First-principles data

compound & symmetry & theory & result \\
\hline
Li4 Ni3 O8 Sn1 & C2/m & r²SCAN+U & nickel 3d occupation number per atom 8.1; occupied Ni 3d band centre relative to the VBM -3.41 eV; tin 5s occupation number per atom 0.6; occupied Sn 5s band centre relative to the VBM -6.95 eV; tin 5p occupation number per atom 0.9; occupied Sn 5p band centre relative to the VBM -4.84 eV \\
Cl2 Cs2 I4 Ta1 & C2/m & r²SCAN+rVV10 & electric field gradient V$_{zz}$ at Cl 5.60 ×10²¹ V/m²; η$_{Q}$(Cl) 0.14; size of the Cl NMR quadrupolar coupling C$_{Q}$ 11.1 MHz; max. NQR freq. (Cl) 5.55 MHz \\
Au2ZnGa2 & P63/mmc & r2SCAN meta-GGA & Fermi-level DOS including spin-orbit effects 0.32 per eV per atom \\
Rb3Tl3PuBr8 & R-3m & r²SCAN+U & electric field gradient V$_{zz}$ at Rb -1.78 ×10²¹ V/m²; η$_{Q}$(Rb) 0.87; size of the Rb NMR quadrupolar coupling C$_{Q}$ 5.75 MHz; max. NQR freq. (Rb) 3.22 MHz; electric field gradient V$_{zz}$ at Tl 3.33 ×10²¹ V/m²; η$_{Q}$(Tl) 0.27 \\
V3SnC & Cmcm & r2SCAN meta-GGA & Drude plasma frequency 1.36 eV; square root of the mean-square Fermi velocity 1.57 ×10⁵ m/s; λ × ρ$_{0}$ 49.4 ×10⁻¹⁶ Ω m²; minimum plasma frequency 0.94 eV; ω$_{p}$,max 1.70 eV; ρ$_{0λ}$ along the best axis 31.2 ×10⁻¹⁶ Ω m² \\
La2Co2Si & C2/c & r2SCAN meta-GGA & lanthanum 5d occupation number per atom 2.4; occupied La 5d band center relative to the Fermi level -2.17 eV; lanthanum 4f occupation number per atom 0.2; occupied La 4f band center relative to the Fermi level -1.42 eV; cobalt 3d occupation number per atom 8.0; occupied Co 3d band center relative to the Fermi level -1.50 eV \\
C$_{6}$H$_{6}$CdINO$_{3}$ & P$\bar{1}$ & r²SCAN+rVV10 & elastic modulus c$_{11}$ 18.2 GPa; elastic modulus c$_{12}$ 15.6 GPa; elastic modulus c$_{13}$ 10.3 GPa; elastic modulus c$_{22}$ 55.7 GPa; elastic modulus c$_{23}$ 15.6 GPa; elastic modulus c$_{33}$ 22.5 GPa \\
Be1 Mg1 O4 Zn2 & I$\bar{4}$2m & r²SCAN shifted to the HSE06 gap & RI at 589 nm (polarization ⊥ c) 1.82; refractive index along the c axis at 589 nm 1.84 \\